Computed values

Compound, Symmetry, Case, Functional, Remark, CQ(⁹⁵Mo) [MHz], EFG asymmetry parameter η
monoclinic HfO2, "P2_1/c, No. 14", "hafnium-site molybdenum, charge +1, spin 1/2, about C1 symmetry, nucleus: Mo with 7 O at 1.89 to 2.26 Å, part of the defect and with the most spin", HSE06, not checked against measurements, 10.6, 0.23